Compound, Symmetry, Functional, Remark, Result
MgHf₃Fe₈, R3m, r2SCAN, "metallic, and in good metals electrons carry most of the heat", bulk over shear modulus 1.65; longitudinal sound speed 4.95 km/s; transverse sound speed 2.87 km/s; mean sound speed 3.18 km/s; Debye temperature 391 K; minimum lattice thermal conductivity 1.0 W/(m K)
EuY₂Se₄, Pnma, r2SCAN+rVV10, -, bulk modulus 55 GPa